r²SCAN run on monoclinic AuCu6O8 in No. 10 finished: shear modulus of elasticity = 25 GPa, E = 70 GPa
HSE06 run on Th3GeSi4 in Amm2 finished: V/N = 21.8 Å³/atom
r²SCAN run on tetragonal Hf5N8NbSc2 in No. 123 finished: V/N = 11.4 Å³/atom
the study of doping limits (r²SCAN, against HSE06's band edges) run on tetragonal Pt2SSe in No. 81 finished: p-type doping limit above the VBM = -0.42 eV, n-type pinning energy below the CBM = -0.27 eV
r²SCAN run on monoclinic BNTi2 in No. 8 finished: compression modulus = 235 GPa
r²SCAN run on monoclinic BiKS2 in No. 12 finished: compression modulus = 41 GPa
r²SCAN+rVV10 run on monoclinic Se5TeW3(001) surface in No. 8 finished: surface energy σ = 0.19 J/m2
RPBE run on LuCoGa in Pnma, (101) surface (remark: on (101), next to Co and Lu) finished: DFT-RPBE N2 dissociation barrier starting from the gas-phase molecule = 0.16 eV, ΔE‡(N2* dissociation, RPBE) = 1.18 eV, transition-state energy ETS for dissociative adsorption of N2 with the RPBE functional = 0.16 eV, RPBE dissociative adsorption energy of N2 (adjacent fragments) = -0.94 eV
PBEsol run on orthorhombic Hf6N2Po in No. 20 finished: computed bandgap = 0.00 eV
HSE06 run on Ba2Si3O8 in P21/c finished: computed min. direct gap = 6.30 eV
r²SCAN run on cubic Laves phase Be2Ta finished: V/N = 11.5 Å³/atom
r²SCAN+rVV10 run on trigonal I6LiMg2Rb in No. 162 finished: theoretical density = 3.80 g/cm3, energy above the lowest-energy combination of other phases = 27 meV atom⁻¹, atomisation energy per atom = 2.81 eV/atom
r²SCAN run on rhombohedral As5Lu3O12(01-12) surface in No. 146 (remark: perhaps lowered by a distortion) finished: surface energy σ = 0.76 J/m2
r²SCAN+rVV10 run on tetragonal CdLi2S4Si in No. 121 finished: enthalpy of formation = -0.99 eV/atom
r²SCAN run on TlAgCd2Se4 in I-42m finished: total magnetic moment per atom = 0.00 Bohr magnetons per atom
r²SCAN+U run on monoclinic Mo3O8 in No. 12 finished: enthalpy of formation = -1.91 eV/atom
r²SCAN run on cubic Pd16Si7Ta6 in No. 225 finished: enthalpy of formation = -0.46 eV/atom
r²SCAN run on orthorhombic NbPd3Te(001) surface in No. 38 (remark: on the second side of (001), next to Te) finished: H2S dissociation barrier starting from the gas-phase molecule at the r2SCAN level = 1.52 eV, dissociation barrier of adsorbed H2S (r2SCAN) = 1.62 eV, ETS(H2S dissociation, r²SCAN) = 1.52 eV, r2SCAN dissociative adsorption energy of H2S (adjacent fragments) = 1.39 eV
r²SCAN run on ThPt63 in Fm-3m (remark: the magnetic order is undecided) finished: highest magnetic moment on any atom = 0.30 Bohr magnetons, saturation magnetisation μ_0M_s = 0.16 T, abs((N_↑ − N_↓)/(N_↑ + N_↓)) at EF = 17 %, lowest energy among non-FM spin configurations, referenced to FM = 1 meV per magnetic atom
HSE06 run on orthorhombic N4OSiThY2 in No. 36 finished: computed min. direct gap = 3.03 eV, bandgap calculated with spin–orbit coupling (SOC) = 2.95 eV
r²SCAN run on Hg3CdIn2O4(BO3)2 in Pbam, (001) surface finished: surface energy σ = 0.56 J/m2
r²SCANh run on trigonal Ga11In12P23Si2 in No. 156 finished: V/N = 22.9 Å³/atom
HSE06, as a correction to r²SCAN+rVV10 run on monoclinic FHInN(100) surface in No. 4 finished: ionization energy of the lowest-energy surface (HSE06) = 7.53 eV, E_vac − EC (HSE06) = 4.77 eV
r²SCAN+rVV10 run on triclinic InMg7MoSb16Sn7(-112) surface in No. 1 finished: surface energy σ = 0.61 J/m2